crystal & symmetry & system & functional & remark & isotropic part of the ¹¹⁵In hyperfine interaction [MHz] & ¹¹⁵In dipolar hyperfine coupling T (A∥ = A_iso + 2T) [MHz] \\
\hline
bixbyite In2O3 & Ia-3 & Si on In's site next to interstitial O, charge +2, spin 1/2, on the In site with 6 O at a mean 2.19 Å, about C1 symmetry, nucleus: In with 6 O at 2.07 to 2.49 Å, 3.09 Å from the atom with the most spin & DD-PBE0 on HSE06 geometries & the isotropic part lacks core polarization & -26.2 & 2.76 \\